First-principles data

HfO2 with the monoclinic P21/c structure, Sc acceptors on 6.25% of the cation sublattice, O-site vacancies (1.56%) providing charge compensation (clamped to the polar phase's (111) plane at +2% biaxial strain, in its own lowest orientation, one quasi-random Hf30Sc2O63 cell) was studied in PBEsol (remark: not checked against measurements), where its mean static relative permittivity at constant strain equals 19.0, its ε_⊥ at constant strain (long axis ≈55°, twofold axis ≈55° to the film normal, normal within the obtuse monoclinic angle) equals 19.6, its mean optical dielectric constant equals 5.07, its smallest principal value of ε_r^S (static) equals 16.0, its intermediate principal static κ at fixed strain equals 20.1 and its highest principal component of the static clamped-strain permittivity equals 21.0. Within r2SCAN+rVV10 with PBEsol's Born charges and ε∞, TiO2:Si (rutile, 1 Si_Ti in 8 f.u.) ((101) film clamped to the lattice of IrO2, space group P-1, the ideal rutile cell's axes, single domain at 0 K and fixed strain) (remark: this method missed its lab check; undoped rutile TiO2 comes out much too soft) is found to have a mean zero-frequency dielectric permittivity ε(0) of 101, an out-of-plane ε(0) of 114, a total (electronic + ionic) dielectric constant along a of 95.6, an ε_b(0) of 82.2 and a c-axis static dielectric constant of 125. tetragonal (P42/nmc) HfO2 with Y on 6.25% of the cation sites and Ta on 6.25% of the cation sites (clamped to the polar phase's (001) plane at -2% biaxial strain, in its own lowest orientation, one quasi-random Hf28Y2Ta2O64 cell) was studied in r2SCAN+rVV10 (remark: this method missed its lab check; the tetragonal cell is distorted, and is tetragonal only on average), where its mean static relative permittivity at constant strain equals 29.9, its out-of-plane static dielectric constant at fixed strain, with the fourfold axis along the film normal equals 18.7, its smallest principal value of ε_r^S (static) equals 18.6, its intermediate principal static κ at fixed strain equals 31.4 and its highest principal component of the static clamped-strain permittivity equals 39.6. Within PBEsol, Hf0.5Zr0.5O2 with the monoclinic P21/c structure, Ba acceptors on 6.25% of the cation sublattice, O-site vacancies (3.12%) providing charge compensation (clamped to the polar phase's (111) plane at +2% biaxial strain, in its own lowest orientation, one quasi-random Hf15Zr15Ba2O62 cell) (remark: not checked against measurements) is found to have a mean static relative permittivity at constant strain of 20.8, an ε_⊥ at constant strain (long axis ≈55°, twofold axis ≈55° to the film normal, normal within the obtuse monoclinic angle) of 21.8, a mean optical dielectric constant of 5.22, a smallest principal value of ε_r^S (static) of 17.4, an intermediate principal static κ at fixed strain of 22.2 and a highest principal component of the static clamped-strain permittivity of 22.8. Hf0.5Zr0.5O2 with the monoclinic P21/c structure, La acceptors on 6.25% of the cation sublattice, O-site vacancies (1.56%) providing charge compensation (clamped to the polar phase's (001) plane at +1% biaxial strain, in its own lowest orientation, one quasi-random Hf15Zr15La2O63 cell) was studied in LDA (remark: not checked against measurements), where its mean static relative permittivity at constant strain equals 19.6, its out-of-plane static dielectric constant (constant strain, long axis parallel to the film normal, twofold axis perpendicular to it) equals 16.3, its mean optical dielectric constant equals 5.15, its smallest principal value of ε_r^S (static) equals 16.1, its intermediate principal static κ at fixed strain equals 21.0 and its highest principal component of the static clamped-strain permittivity equals 21.8. Within r²SCAN, magnesium-doped HfO2 in the polar Pca2_1 phase, Mg on 3.12% of cation sites with compensating V_O on 1.56% of O sites ((001) film at -2% biaxial strain, one quasi-random Hf31MgO63 cell) (remark: not checked against measurements) is found to have a mean static relative permittivity at constant strain of 19.9, an ε_⊥ (static, normal to the film plane, fixed strain) of 21.4, a mean optical dielectric constant of 4.65, an ε_aa(0) at fixed strain, a being the long axis of 17.6, a constant-strain static dielectric constant, b-axis component of 20.6 and a static relative permittivity ε_r along the polar c-axis at constant strain of 21.4. Within LDA, monoclinic (P21/c) HfO2 with Ce on 6.25% of the cation sites (clamped to the polar phase's (111) plane at -2% biaxial strain, in its own lowest orientation, one quasi-random Hf30Ce2O64 cell) (remark: not checked against measurements; the monoclinic phase is strongly distorted) is found to have a mean static relative permittivity at constant strain of 22.7, an ε_zz(0) at fixed strain, z along the film normal, long axis ≈55° and twofold axis ≈55° from z, z within its acute angle of 22.2, a mean optical dielectric constant of 5.15, a smallest principal value of ε_r^S (static) of 16.7, an intermediate principal static κ at fixed strain of 21.3 and a highest principal component of the static clamped-strain permittivity of 30.0. polar orthorhombic (Pca21) ZrO2 with Sc on 6.25% of the cation sites and compensating vacancies on 1.56% of the O sites ((111) film at 0% biaxial strain, one quasi-random Zr30Sc2O63 cell) was studied in PBEsol (remark: not checked against measurements), where its mean static relative permittivity at constant strain equals 26.2, its ε_⊥ (static, normal to the film plane, fixed strain) equals 25.8, its mean optical dielectric constant equals 5.45, its ε_aa(0) at fixed strain, a being the long axis equals 22.3, its constant-strain static dielectric constant, b-axis component equals 28.0 and its static relative permittivity ε_r along the polar c-axis at constant strain equals 28.3. Within r2SCAN+rVV10, polar orthorhombic (Pca21) ZrO2 with Ge on 9.38% of the cation sites (stress-free, one quasi-random Zr29Ge3O64 cell) (remark: the polar phase is strongly distorted) is found to have a mean static relative permittivity at constant strain of 31.7, an ε_aa(0) at fixed strain, a being the long axis of 20.2, a constant-strain static dielectric constant, b-axis component of 33.4 and a static relative permittivity ε_r along the polar c-axis at constant strain of 41.6. Within r2SCAN+rVV10, Lu- and Nb-codoped o-HfO2 (Pca2₁), Lu at 12.5% and Nb at 12.5% of the cation sublattice (stress-free, one quasi-random Hf24Lu4Nb4O64 cell) is found to have a mean static relative permittivity at constant strain of 22.9, an ε_aa(0) at fixed strain, a being the long axis of 20.5, a constant-strain static dielectric constant, b-axis component of 25.0 and a static relative permittivity ε_r along the polar c-axis at constant strain of 23.3. Within PBEsol, nitrogen-doped t-ZrO2 (P42/nmc), anion-site dopant fraction 3.12%, compensating oxygen-vacancy fraction 1.56% of O sites (stress-free, Zr32O61N2 cell) (remark: the same calculation in r2SCAN+rVV10 missed its lab check) is found to have a mean static relative permittivity at constant strain of 47.0, a smallest principal value of ε_r^S (static) of 21.3, an intermediate principal static κ at fixed strain of 58.5 and a highest principal component of the static clamped-strain permittivity of 61.2. Be-substituted rocksalt MgO (2 Be_Mg per 16-f.u. cell) (lowest arrangement found, stress-free, space group Cc, pseudocubic axes a ≤ b ≤ c, single domain at 0 K and fixed strain) was studied in r2SCAN+rVV10 with PBEsol's Born charges and ε∞ (remark: this method missed its lab check; r2SCAN+rVV10 misses the rise in permittivity seen in real (Be,Mg)O films), where its mean zero-frequency dielectric permittivity ε(0) equals 9.60, its total (electronic + ionic) dielectric constant along a equals 9.62, its ε_b(0) equals 9.72 and its c-axis static dielectric constant equals 9.47. Within HSE06, HfO2 in the tetragonal P42/nmc phase with 6.25% gadolinium and 6.25% niobium substitution on the cation sublattice (stress-free, one quasi-random Hf28Gd2Nb2O64 cell) (remark: the same calculation in r2SCAN+rVV10 missed its lab check; the tetragonal cell is distorted, and is tetragonal only on average; linear only in small fields) is found to have a mean static relative permittivity at constant strain of 39.3, a smallest principal value of ε_r^S (static) of 20.5, an intermediate principal static κ at fixed strain of 41.8 and a highest principal component of the static clamped-strain permittivity of 55.8. Within PBEsol, tetragonal (P42/nmc) ZrO2 with Y on 12.5% of the cation sites and compensating vacancies on 3.12% of the O sites (clamped to the polar phase's (001) plane at +2% biaxial strain, in its own lowest orientation, one quasi-random Zr28Y4O62 cell) (remark: the same calculation in r2SCAN+rVV10 missed its lab check; the tetragonal cell is distorted, and is tetragonal only on average) is found to have a mean static relative permittivity at constant strain of 31.9, a static κ normal to the film at fixed strain, in-plane fourfold axis of 35.4, a smallest principal value of ε_r^S (static) of 23.2, an intermediate principal static κ at fixed strain of 34.9 and a highest principal component of the static clamped-strain permittivity of 37.6. KTaO3 with the perovskite structure ((001) film at -2% biaxial strain, space group P4mm, pseudocubic axes a ≤ b, single domain at 0 K and fixed strain) was studied in r2SCAN+rVV10 with PBEsol's Born charges and ε∞ (remark: this method missed its lab check; the cell is polar, so this may be a frozen ferroelectric's response; the soft mode is very sensitive to the pseudopotentials), where its mean zero-frequency dielectric permittivity ε(0) equals 40.9, its out-of-plane ε(0) equals 30.8, its total (electronic + ionic) dielectric constant along a equals 45.9, its ε_b(0) equals 45.9 and its c-axis static dielectric constant equals 30.8. gadolinium- and scandium-doped Pca2_1 ZrO2 with the two dopants on 6.25% and 6.25% of the cation sites respectively and 3.12% of the O sites vacant for charge compensation (stress-free, one quasi-random Zr28Gd2Sc2O62 cell) was studied in r2SCAN+rVV10 (remark: a more distorted form of the stress-free polar phase is lower), where its mean static relative permittivity at constant strain equals 26.4, its ε_aa(0) at fixed strain, a being the long axis equals 21.5, its constant-strain static dielectric constant, b-axis component equals 25.7 and its static relative permittivity ε_r along the polar c-axis at constant strain equals 31.9.